{"compound": "Nb5Mo4Cu", "space_group": "P4/mmm", "system": "(101) surface, 9.4 Å film", "method": "r²SCAN", "density of electronic states g(E) within roughly 0.2 eV on either side of the Fermi level [states/eV per atom]": 0.933}
{"compound": "YbCuSb2", "system": "(100) film, about 13 Å thick, with Y for the outermost Yb", "method": "r²SCAN", "density of electronic states g(E) within roughly 0.2 eV on either side of the Fermi level [states/eV per atom]": 0.700}
{"compound": "Sc4TiO4Se4", "space_group": "C2/m", "system": "(100) surface, 13.1 Å film", "method": "vdW-DF-C09", "density of electronic states g(E) within roughly 0.2 eV on either side of the Fermi level [states/eV per atom]": 0.154}
{"compound": "FePtNi intermetallic", "system": "film, in (100) orientation,, film thickness ~8 Å, plane indexed on the ordered lattice", "method": "PBEsol", "density of electronic states g(E) within roughly 0.2 eV on either side of the Fermi level [states/eV per atom]": 0.989, "spin polarization P close to the Fermi level [%]": -63.28, "maximum local spin moment [μ_B]": 3.031}
{"compound": "hexagonal Co", "space_group": "P6/mmm, hexagonal", "system": "(10-11)-oriented surface, 9.8 Å thick film", "method": "PBEsol", "density of electronic states g(E) within roughly 0.2 eV on either side of the Fermi level [states/eV per atom]": 1.037, "spin polarization P close to the Fermi level [%]": -69.48, "maximum local spin moment [μ_B]": 1.910}
{"compound": "RhNiCuGa intermetallic", "system": "film, in (110) orientation,, approximately 8 Å thick, with Au on the outermost Cu sites", "method": "vdW-DF3-opt1", "remark": "doubtful", "density of electronic states g(E) within roughly 0.2 eV on either side of the Fermi level [states/eV per atom]": 0.697}
{"compound": "tetragonal Zr5Rh4Cu intermetallic", "space_group": "P4/mmm, tetragonal", "system": "(110)-oriented surface, 7.0 Å thick film", "method": "r²SCAN", "density of electronic states g(E) within roughly 0.2 eV on either side of the Fermi level [states/eV per atom]": 0.662}
{"compound": "trigonal CNNb2Ta2", "space_group": "P3m1, trigonal", "system": "(11-20)-oriented surface, 7.8 Å thick film", "method": "HISS", "density of electronic states g(E) within roughly 0.2 eV on either side of the Fermi level [states/eV per atom]": 0.437}
{"compound": "monoclinic Y2NiGe (yttrium nickel germanide)", "space_group": "P21/m, monoclinic", "system": "(010)-oriented surface, 6.1 Å thick film", "method": "r²SCAN", "density of electronic states g(E) within roughly 0.2 eV on either side of the Fermi level [states/eV per atom]": 0.532}
{"compound": "rhombohedral BaZn2Al intermetallic", "space_group": "R3m, rhombohedral", "method": "r²SCAN", "density of electronic states g(E) within roughly 0.2 eV on either side of the Fermi level [states/eV per atom]": 0.698, "average v_F [10⁵ m/s]": 4.007}
{"compound": "tetragonal Nb5Pd4As4 (niobium palladium arsenide)", "space_group": "I4/m, tetragonal", "system": "(110)-oriented surface, 14.8 Å thick film", "method": "PBEsol", "density of electronic states g(E) within roughly 0.2 eV on either side of the Fermi level [states/eV per atom]": 0.487}
{"compound": "CsK2Au2", "space_group": "Cmc21", "system": "(100) surface, 5.1 Å film", "method": "r2SCAN+SOC", "density of electronic states g(E) within roughly 0.2 eV on either side of the Fermi level [states/eV per atom]": 0.635}
{"compound": "monoclinic Ba3Ag4Sn2 intermetallic", "space_group": "C2/m, monoclinic", "method": "r2SCAN+SOC", "density of electronic states g(E) within roughly 0.2 eV on either side of the Fermi level [states/eV per atom]": 0.526}
{"compound": "SrRhZn intermetallic", "system": "film, in (100) orientation,, ≈9-Å-thick layer with the outermost Rh substituted by Co, indices in the ordered crystal's lattice basis", "method": "rVV10", "remark": "doubtful", "density of electronic states g(E) within roughly 0.2 eV on either side of the Fermi level [states/eV per atom]": 0.643}
{"compound": "orthorhombic Ag2Cu3Al8 intermetallic", "space_group": "Cmmm, orthorhombic", "system": "(110)-oriented surface, 6.8 Å thick film", "method": "r2SCAN+SOC", "remark": "doubtful", "density of electronic states g(E) within roughly 0.2 eV on either side of the Fermi level [states/eV per atom]": 0.353}
{"compound": "Nb2CrRuN2", "space_group": "P4mm", "system": "(110) surface, 4.3 Å film", "method": "PBEsol", "density of electronic states g(E) within roughly 0.2 eV on either side of the Fermi level [states/eV per atom]": 0.720}
{"compound": "hexagonal Sc2Fe3Si (scandium iron silicide)", "space_group": "P63/mmc, hexagonal", "system": "(10-10)-oriented surface, 12.7 Å thick film", "method": "PBEsol", "density of electronic states g(E) within roughly 0.2 eV on either side of the Fermi level [states/eV per atom]": 0.914, "spin polarization P close to the Fermi level [%]": -9.26, "maximum local spin moment [μ_B]": 2.175}
{"compound": "monoclinic ZrNb2Te6 (zirconium niobium telluride)", "space_group": "C2/m, monoclinic", "method": "LDA", "density of electronic states g(E) within roughly 0.2 eV on either side of the Fermi level [states/eV per atom]": 0.547}
{"compound": "CoPt2", "space_group": "Cmcm", "system": "(001) surface, 5.7 Å film", "method": "optPBE-vdW", "density of electronic states g(E) within roughly 0.2 eV on either side of the Fermi level [states/eV per atom]": 1.430, "spin polarization P close to the Fermi level [%]": -41.72, "maximum local spin moment [μ_B]": 1.955}
{"compound": "Ta5W4Zn intermetallic", "system": "film, in (101) orientation,, ~13 Å thick ({510} of the parent cubic lattice)", "method": "HISS", "density of electronic states g(E) within roughly 0.2 eV on either side of the Fermi level [states/eV per atom]": 0.458}
{"compound": "tetragonal Pd5Ni intermetallic", "space_group": "P4/mmm, tetragonal", "method": "PBEsol", "density of electronic states g(E) within roughly 0.2 eV on either side of the Fermi level [states/eV per atom]": 1.749, "spin polarization P close to the Fermi level [%]": -37.93, "G_VRH [GPa]": 66.83, "VRH Young's modulus [GPa]": 180.8, "c11 [GPa]": 307.8, "c12 [GPa]": 126.9}
{"compound": "CrAu8Ag2", "space_group": "P-1", "system": "(001) surface, 7.6 Å film", "method": "HISS", "remark": "not the ground state", "density of electronic states g(E) within roughly 0.2 eV on either side of the Fermi level [states/eV per atom]": 0.237, "spin polarization P close to the Fermi level [%]": -11.84, "maximum local spin moment [μ_B]": 4.223}
{"compound": "Sr2Sb2Te", "system": "(101) film, about 12 Å thick (on the ordered crystal's own axes)", "method": "PBEsol", "density of electronic states g(E) within roughly 0.2 eV on either side of the Fermi level [states/eV per atom]": 0.116}
{"compound": "Ti3Ir2NiIn2Al", "space_group": "Amm2", "system": "(010) surface, 19.0 Å film", "method": "r2SCAN-L", "density of electronic states g(E) within roughly 0.2 eV on either side of the Fermi level [states/eV per atom]": 0.615}
{"compound": "HfAuN", "system": "(010) film, about 10 Å thick (on the ordered crystal's own axes)", "method": "r²SCAN", "density of electronic states g(E) within roughly 0.2 eV on either side of the Fermi level [states/eV per atom]": 0.265}
{"compound": "VPd2NiGe2", "space_group": "P-4m2", "system": "(001) surface, 13.3 Å film", "method": "r²SCAN", "density of electronic states g(E) within roughly 0.2 eV on either side of the Fermi level [states/eV per atom]": 0.522, "spin polarization P close to the Fermi level [%]": -30.66, "maximum local spin moment [μ_B]": 1.821}
{"compound": "tetragonal PtCu2Al intermetallic", "space_group": "I-4m2, tetragonal", "system": "(100)-oriented surface, 3.7 Å thick film", "method": "r2SCAN+SOC", "remark": "doubtful", "density of electronic states g(E) within roughly 0.2 eV on either side of the Fermi level [states/eV per atom]": 0.425}
{"compound": "orthorhombic TaTe5 (tantalum telluride)", "space_group": "Cmcm, orthorhombic", "system": "ultrathin sheet, 1-layer slab", "method": "r2SCAN+D3(BJ)-ATM", "density of electronic states g(E) within roughly 0.2 eV on either side of the Fermi level [states/eV per atom]": 0.395}
{"compound": "tetragonal Pt4Cu3 intermetallic", "space_group": "I4/mmm, tetragonal", "system": "(100)-oriented surface, 6.8 Å thick film", "method": "r²SCAN", "density of electronic states g(E) within roughly 0.2 eV on either side of the Fermi level [states/eV per atom]": 0.745}
{"compound": "tetragonal HfZr5In4 intermetallic", "space_group": "P4/mmm, tetragonal", "system": "(110)-oriented surface, 4.4 Å thick film", "method": "PBEsol", "density of electronic states g(E) within roughly 0.2 eV on either side of the Fermi level [states/eV per atom]": 1.872}
{"compound": "La2Cu2O5", "space_group": "Pbam", "system": "(010) surface, 15.6 Å film", "method": "LDA", "density of electronic states g(E) within roughly 0.2 eV on either side of the Fermi level [states/eV per atom]": 0.316}
{"compound": "trigonal TaAlSi (tantalum aluminum silicide)", "space_group": "P3212, trigonal", "system": "(0001)-oriented surface, 6.7 Å thick film", "method": "rev-vdW-DF2", "density of electronic states g(E) within roughly 0.2 eV on either side of the Fermi level [states/eV per atom]": 0.715}